DFT results

When La2Nb2O5Se2 [I4/mmm, No. 139] is calculated with DFT-r2SCAN, the absorption of a small sphere in water (400 to 700 nm) is 3.3 μm²/μm³ and the absorption of a small sphere in water (700 to 1350 nm) is 18 μm²/μm³.
We ran r²SCAN+rVV10 on Bi3GaS6 [Cmc21, No. 36] and found that its electron mass (along a) is 0.30 m_e, its electron mass (along b) is 0.38 m_e and its electron mass (along c) is 0.98 m_e.